{"compound": "SnGeSeTe", "space_group": "R3m", "method": "r²SCAN", "unit-cell parameter a [Å]": 4.206, "c-axis length [Å]": 22.06}